First-principles data

At the PBE level, H$_{2}$SiMoO$_{6}$ in R$\bar{3}$ shows a ΔH$_{f}$ of -1.46 eV atom⁻¹.